Q: What does DFT (PBEsol) give for Pt on GaAs(110)?
A: The log₁₀ D(E_midgap) is 14.62 per eV and cm² and the work per unit area to separate the interface into two free surfaces is 4.80 J/m^2.

Task: estimate the DFT (PBEsol) result for Al on 1-plane AlP on Si(110).
Answer: log₁₀ D(E_midgap) 13.99 per eV and cm² and work per unit area to separate the interface into two free surfaces 2.04 J/m^2

Task: estimate the DFT (PBEsol) result for Ge(110) covered with 3 atomic planes of AlP and topped with Rh.
Answer: log₁₀ D(E_midgap) 13.43 per eV and cm² and work per unit area to separate the interface into two free surfaces 2.03 J/m^2

Q: What does DFT (PBEsol) give for La/GaP(110)?
A: The log₁₀ D(E_midgap) is 14.35 per eV and cm² and the work per unit area to separate the interface into two free surfaces is 3.19 J/m^2.

Q: What does DFT (PBEsol) give for Pd on MgS-capped InP(110) (cap thickness: 2 atomic layers)?
A: The log₁₀ D(E_midgap) is 13.39 per eV and cm² and the work per unit area to separate the interface into two free surfaces is 1.25 J/m^2.

Task: estimate the DFT (PBEsol) result for the Ir/GaP(110) interface with an interlayer of 3 atomic layers of Si.
Answer: log₁₀ D(E_midgap) 13.22 per eV and cm² and work per unit area to separate the interface into two free surfaces 2.99 J/m^2

Q: What does DFT (PBEsol) give for the La/H/2-layer AlP/GaP(110) heterostructure?
A: The log₁₀ D(E_midgap) is 13.72 per eV and cm² and the work per unit area to separate the interface into two free surfaces is 2.17 J/m^2.